DFT results

With RPBE//r2SCAN+rVV10, we obtain for the reaction N-GaMe2* + NH3 + NH3 → N-GaMe(NH2)* + CH4 + NH3 (co-reactant's ligand exchange; following N-H* + GaMe3 → N-GaMe2* + CH4; the grafted Ga is bonded to one N and one NH2 of the surface) on β-Si3N4(0001) with 6.0 NH2 and 6.0 NH per nm² (1.50 nm² cell) (remark: not checked against measurements) an energy of co-adsorbing both molecules before reaction, negative if bound of -0.20 eV, an E(separated products) − E(separated reactants) at the best site found of -0.82 eV and an energy change on going from infinitely separated reactants to surface-bound products, before any desorb of -0.71 eV.

With RPBE//r2SCAN+rVV10, we obtain for the etch step (*O)2Si(OH)2 + HF(g) + NH3(g) → (*O)2SiF(OH) + H2O(g) + NH3(g) (HF replacing OH, with NH3 as the proton's relay) on α-quartz SiO2(0001) with 9.7 geminal silanols per nm² (1.44 nm² cell) (remark: not checked against measurements; a proton is already shared or passed in the adsorbed state) a total co-adsorption energy of the two molecules in the initial state, negative for binding of -0.71 eV.